Computed values

Calculations on Mg3Co3(AsO4)4 in No. 2 with r2SCAN+U yield a rigidity modulus of 63 GPa and an elastic modulus (E) of 161 GPa. Calculations on Zr2Mo3Co in No. 194 with r²SCAN yield a rigidity modulus of 51 GPa and an elastic modulus (E) of 141 GPa. With r²SCAN, we obtain for stannite Cu2HgSiTe4 in I-42m a rigidity modulus of 24 GPa and an elastic modulus (E) of 63 GPa. Calculations on MnB12S11O54 in No. 1 with r2SCAN+rVV10 yield a rigidity modulus of 40 GPa and an elastic modulus (E) of 90 GPa. Calculations on CePd7Au4 in No. 2 with r²SCAN yield a rigidity modulus of 35 GPa and an elastic modulus (E) of 98 GPa. With GGA-PBEsol, we obtain for Ba2Nb5O9 in P4/mmm a rigidity modulus of 114 GPa and an elastic modulus (E) of 287 GPa. With r2SCAN+rVV10, we obtain for CaAu in No. 63 a rigidity modulus of 21 GPa and an elastic modulus (E) of 57 GPa. Calculations on GaSe2 in No. 2 with r2SCAN+rVV10 yield a rigidity modulus of 14 GPa and an elastic modulus (E) of 35 GPa. Calculations on beta1-Mg3In with r2SCAN+rVV10 yield a rigidity modulus of 21 GPa and an elastic modulus (E) of 55 GPa. With r²SCAN, we obtain for BaMgPF in P4/nmm a rigidity modulus of 31 GPa and an elastic modulus (E) of 78 GPa. Calculations on ordered Zr0.25Ti0.75O2 in No. 65 with r2SCAN+U yield a rigidity modulus of 113 GPa and an elastic modulus (E) of 290 GPa. With r²SCAN, we obtain for Dy2Rh3Si5 in No. 15 a rigidity modulus of 74 GPa and an elastic modulus (E) of 193 GPa. Calculations on Hf2Pt3Zn in P4mm with r²SCAN yield a rigidity modulus of 68 GPa and an elastic modulus (E) of 182 GPa. Calculations on KFeMo2O8 in No. 164 with r2SCAN+U yield a rigidity modulus of 24 GPa and an elastic modulus (E) of 60 GPa. With GGA-PBEsol, we obtain for Sr3AgSn3 in No. 12 a rigidity modulus of 26 GPa and an elastic modulus (E) of 65 GPa. Calculations on Nb4AlC2 in No. 194 with GGA-PBEsol yield a rigidity modulus of 110 GPa and an elastic modulus (E) of 280 GPa. With LDA, we obtain for B2 NiGa in Pm-3m a rigidity modulus of 53 GPa and an elastic modulus (E) of 146 GPa. Calculations on aluminium(II) oxide in No. 58 with r²SCAN yield a rigidity modulus of 45 GPa and an elastic modulus (E) of 112 GPa. Calculations on GaMoO3 in C2/c with r2SCAN+U yield a rigidity modulus of 42 GPa and an elastic modulus (E) of 116 GPa. With r²SCAN, we obtain for Ti4CN3 in No. 166 a rigidity modulus of 206 GPa and an elastic modulus (E) of 499 GPa. Calculations on RhPt7 in No. 225 with r²SCAN yield a rigidity modulus of 75 GPa and an elastic modulus (E) of 206 GPa. Calculations on ScCuGe in P-62m with r²SCAN yield a rigidity modulus of 76 GPa and an elastic modulus (E) of 186 GPa. With r2SCAN+rVV10, we obtain for KAgTe in No. 129 a rigidity modulus of 13 GPa and an elastic modulus (E) of 33 GPa. With r2SCAN+U, we obtain for Li4Fe3Cr3Nb2O16 in Cm a rigidity modulus of 75 GPa and an elastic modulus (E) of 193 GPa. Calculations on Ti3IrN in No. 74 with r²SCAN yield a rigidity modulus of 99 GPa and an elastic modulus (E) of 257 GPa. Calculations on BaZnOSe in No. 63 with r²SCAN yield a rigidity modulus of 35 GPa and an elastic modulus (E) of 88 GPa. With r²SCAN, we obtain for InGaTe3 in No. 9 a rigidity modulus of 14 GPa and an elastic modulus (E) of 36 GPa. With r²SCAN, we obtain for YCuSn2 in No. 129 a rigidity modulus of 38 GPa and an elastic modulus (E) of 96 GPa. With r2SCAN+rVV10, we obtain for Na2VO3 in No. 62 a rigidity modulus of 40 GPa and an elastic modulus (E) of 102 GPa. Calculations on Ni3Ir7 in No. 12 with r²SCAN yield a rigidity modulus of 158 GPa and an elastic modulus (E) of 405 GPa. With r2SCAN+rVV10, we obtain for tetragonal dizinc titanate a rigidity modulus of 65 GPa and an elastic modulus (E) of 174 GPa. Calculations on ordered ZnSe0.5S0.5 in No. 156 with r2SCAN+rVV10 yield a rigidity modulus of 32 GPa and an elastic modulus (E) of 83 GPa.